First-principles data

| Compound | Symmetry | Theory | Remark | Result |
|---|---|---|---|---|
| rhombohedral CmBN2 | R-3c, no. 167 | HSE06 | - | computed minimum direct energy gap 3.40 eV; computed band gap in the presence of spin-orbit coupling 3.17 eV |
| orthorhombic Zr8Ge3Si12P | Pmm2, no. 25 | r²SCAN | - | mass density 5.35 g cm⁻³; formation energy ΔE_cp relative to the most competing phases 55 meV per atom; E_coh 5.51 eV per atom; DOS at the Fermi level 0.34 per eV per atom |
| rhombohedral Zr4O2N3 | R-3m, no. 166 | r²SCAN | - | G 88 GPa; Young's modulus 225 GPa |
| MoSeS | Pmma | r²SCAN | - | formation energy per atom -0.86 eV per atom |
| monoclinic AgIr(SO4)2(0 0 1) surface | C2/m, no. 12 | r²SCAN | may be polar | surface energy σ 0.85 J/m^2 |
| monoclinic cobalt diboride (CoB2) | P2_1/m, no. 11 | r²SCAN | - | computed energy gap 0.00 eV |
| trigonal Hf3Pt2CuInSn2 | P3m1, no. 156 | r²SCAN | - | mean atomic volume 20.8 Å^3/atom |
| La3Bi5O12 | C2/m | r²SCAN | - | mean atomic volume 18.0 Å^3/atom |